LDA on r²SCAN+rVV10 geometries gives an M-phase (P21/c) HfO2 (001) film with 6 layers of metal ions and vacuum on both sides (each surface carrying 3 added H2O per 26 Å²) (remark: the same calculation in r2SCAN+rVV10 missed its lab check) a specific surface energy (mean of both faces, relative to the crystal and free H2O at 0 K) of -1.1 J/m2 and a binding energy per adsorbed H2O relative to the pristine film (negative for favorable binding) of -1.673 eV.

one-shot HSE06 on r²SCAN+rVV10 orbitals and geometries predicts that an M-phase (P21/c) Hf0.5Zr0.5O2 (010) film with 6 layers of metal ions and vacuum on both sides (alternately stacked Hf and Zr planes, 2 F replacing one O at a coverage of 1 substitution(s) per 27 Å² cell on each face) (remark: not checked against measurements) has a specific surface energy (mean of both faces, relative to the crystal and free HF and H2O at 0 K) of 0.2 J/m2, a relative energy ΔE with the bulk m-phase (P21/c) and isolated HF and H2O at 0 K as reference states of 53.2 meV per cation, a reaction energy relative to the bare film per O replaced by 2 F, consuming HF and releasing H2O (negative if favorable) of -1.929 eV and an IE shift vs. bare film (from bulk E_v, avg. of both faces) of -0.02 eV.

r²SCAN on r²SCAN+rVV10 geometries gives a free-standing (010) film of 6 cation layers cut from polar orthorhombic (Pca21) ZrO2 (polar axis c, with 1 × (O replaced by 2 Cl) on each face per 27 Å² cell) (remark: not checked against measurements) a specific surface energy (mean of both faces, relative to the crystal and free HCl and H2O at 0 K) of 1.0 J/m2, a relative energy ΔE with the bulk m-phase (P21/c) and isolated HCl and H2O at 0 K as reference states of 324.0 meV per cation, a parent bulk phase energy with the monoclinic (P21/c) bulk set to zero of 50.0 meV per cation, a reaction energy relative to the bare film per O replaced by 2 Cl, consuming HCl and releasing H2O (negative if favorable) of -1.472 eV and an absolute electrostatic potential energy difference between the vacuum regions on either side of the slab of 0.00 eV.

r²SCAN+rVV10 predicts that anatase TiO2 (100) (bulk I41/amd, free-standing slab, 4 cation layers) (adsorbate-free) (remark: not checked against measurements) has a specific surface energy (mean of both faces) of 0.9 J/m2 and an absolute electrostatic potential energy difference between the vacuum regions on either side of the slab of 0.00 eV.